First-principles data

## Mn solute at the Σ9 (221)[1-10] STGB in bcc Mo, substituting for Mo, 1.12 solute atoms per nm²
PBEsol + Landauer transport results
remark: the same calculation in r2SCAN missed its lab check on pure metals' clean boundaries; what a magnetic solute adds depends strongly on the functional; the functionals differ on the solute's moment; may not be converged; its magnetic state is unsure
spin-up specific resistance: 1.63 fΩ m²
spin-down RA product: 1.63 fΩ m²

## Mn impurity at the fcc Cu Σ9 (114)[1-10] symmetric tilt GB, substituting for Cu, 0.92 solute atoms per nm²
r2SCAN + Landauer transport results
remark: this method missed its lab check on pure metals' clean boundaries; a lower structure may exist; what a magnetic solute adds depends strongly on the functional; may not be converged
spin-up specific resistance: 0.237 fΩ m²
spin-down RA product: 0.336 fΩ m²

## Co on the Si site at the (011) twin boundary in MnP-type NiSi, 3.01 solute atoms per nm²
LDA + Landauer transport results
remark: the same calculation in r2SCAN missed its lab check on pure metals' clean boundaries; the solute hardly binds there; the solute's site lies off the boundary plane; what a magnetic solute adds depends strongly on the functional; may not be converged
spin-up specific resistance: 5.57 fΩ m²
spin-down RA product: 4.67 fΩ m²